{"compound": "a-InGaZnO4 at a low density of 5.24 g/cm³", "system": "O atom (bonded to 3 In and 1 Ga; to 2 In and 1 Ga without the defect; 2.63 Å from the defect) at an O vacancy holding one H (charge -1; as H on metal; the missing O was bonded to 2 In and 1 Ga; nearest metals Ga at 1.8 Å, In at 2.2 Å, In at 2.5 Å, Ga at 3.2 Å and In at 3.5 Å)", "method": "DFT-r2SCAN", "remark": "such values missed their lab check; a learned potential made the glass; metals trap two of the electrons, and in HSE06 such forms are almost never as stable as charge +1; includes a lasting rearrangement of the glass", "¹⁷O quadrupole coupling C_Q (eQV_zz/h) [MHz]": 3.41, "EFG tensor asymmetry": 0.73}